Within r2SCAN+rVV10 with HSE06 band edges, Amm2 BaTiO3(100) on P-6m2 InSe(0001) is found to have a valence offset (film less substrate) of -1.67 eV and a conduction offset (film less substrate) of 0.746 eV.
Within r2SCAN+rVV10 with HSE06 band edges, hexagonal molybdenum ditelluride (0001)/silicon carbide (111)B (F-43m) is found to have a valence offset (film less substrate) of 0.0723 eV and a conduction offset (film less substrate) of -0.943 eV.
I4mm BaSrTi2O6(100) [perovskite (110)] on Pm-3m BaSnO3(110), fit 2 was studied in r2SCAN+rVV10 with HSE06 band edges, where its valence offset (film less substrate) equals 0.430 eV and its conduction offset (film less substrate) equals 1.15 eV.
Within r2SCAN+rVV10 with HSE06 band edges, ilmenite-type calcium stannate (01-12)/copper gallium sulfide (101) is found to have a valence offset (film less substrate) of -2.68 eV and a conduction offset (film less substrate) of -0.0581 eV.
Within r2SCAN+rVV10 with HSE06 band edges, lithium telluride (111)/tungsten diselenide (0001), coincidence cell 2 is found to have a valence offset (film less substrate) of 0.597 eV and a conduction offset (film less substrate) of 2.10 eV.
Within r2SCAN+rVV10 with HSE06 band edges, Pnma LaLuO3(001) on F-43m ScNiSb(110) is found to have a valence offset (film less substrate) of -3.00 eV and a conduction offset (film less substrate) of 3.19 eV.
F-43m InAs(110) on Fd-3m MgSc2S4(110) was studied in r2SCAN+rVV10 with HSE06 band edges, where its valence offset (film less substrate) equals 1.17 eV and its conduction offset (film less substrate) equals -1.14 eV.
tetragonal zirconia (101)/Zr2N2S (0001) was studied in r2SCAN+rVV10 with HSE06 band edges, where its valence offset (film less substrate) equals -2.18 eV and its conduction offset (film less substrate) equals 2.08 eV.
indium arsenide (110)/KErTe2 (10-14) was studied in r2SCAN+rVV10 with HSE06 band edges (remark: 4f levels left out), where its valence offset (film less substrate) equals -0.00264 eV and its conduction offset (film less substrate) equals -1.36 eV.
thorium oxyselenide (001)/barium stannate (100) was studied in r2SCAN+rVV10 with HSE06 band edges, where its valence offset (film less substrate) equals -0.268 eV and its conduction offset (film less substrate) equals -1.54 eV.
P4/nmm WO3(001) on P-1 HfZrO4(001) [baddeleyite (001)] was studied in r2SCAN+rVV10 with HSE06 band edges, where its valence offset (film less substrate) equals -0.752 eV and its conduction offset (film less substrate) equals -4.46 eV.
tantalum(V) nitride (001)/rhombohedral indium monoselenide (0001) was studied in r2SCAN+rVV10 with HSE06 band edges, where its valence offset (film less substrate) equals 0.663 eV and its conduction offset (film less substrate) equals 1.77 eV.
rubidium fluoride (100)/silicon (110), coincidence cell 3 was studied in r2SCAN+rVV10 with HSE06 band edges, where its valence offset (film less substrate) equals -4.54 eV and its conduction offset (film less substrate) equals 2.09 eV.
Within r2SCAN+rVV10 with HSE06 band edges, P3121 AlPO4(0001) on Fd-3m Si(111) is found to have a valence offset (film less substrate) of -5.23 eV and a conduction offset (film less substrate) of 1.50 eV.
Within r2SCAN+rVV10 with HSE06 band edges, lanthanum fluorosulfide (001)/ScAuSn (100) is found to have a valence offset (film less substrate) of -3.04 eV and a conduction offset (film less substrate) of -0.839 eV.
strontium oxide (100)/hexagonal molybdenum ditelluride (0001) was studied in r2SCAN+rVV10 with HSE06 band edges, where its valence offset (film less substrate) equals -0.150 eV and its conduction offset (film less substrate) equals 3.42 eV.